- GaAs in F-43m, No. 216, Ga-site Cu at the As core of the vacancy-type Frank partial dislocation, b = 1/3⟨111⟩, ξ = ⟨110⟩, SF plane (111), best core geometry from the search, supercell length 16.0 Å per defect along the line: r2SCAN (remark: not checked against measurements) transition level above the bulk valence band (0/-2, at the core) 0.65 eV, transition level above the bulk valence band (+1/0, in the bulk) 0.01 eV, transition level above the bulk valence band (0/-1, in the bulk) 0.12 eV, transition level above the bulk valence band (-1/-2, in the bulk) 0.40 eV
- C dangling bond (backed by three C) near the SiO<sub>2</sub>/diamond(111) interface, 0.7 Å into the diamond from interface 1, total charge 0, reaction: C• + HF → C-F + H: RPBE (remark: one path at one site in one model; not checked against measurements) energy of the initial state relative to the neutral dangling bond alone and HF in the gas 0.22 eV, energy of the transition state relative to the neutral dangling bond alone and HF in the gas 3.48 eV, energy of the final state relative to the neutral dangling bond alone and HF in the gas 2.71 eV, reaction energy from separated reactants to separated products 2.45 eV